DFT results

clean Mo(110), surface Mo atom (bonded to 10 Mo, and to S of the adsorbate; level with the adsorbate-free surface's top heavy atom; one of 2 alike) beside reacted SO2 (split into 2 × O (on Mo) and S (on Mo)), θ = 0.89 nm⁻²; PBEsol ΔSCF on r2SCAN+rVV10 geometries (remark: other products may be lower); Mo 3d5/2 core-level binding energy (CLBE, Fermi-level reference, aligned to one measured peak): 227.79 eV; Mo 3d5/2 binding energy shift relative to the substrate peak: -0.11 eV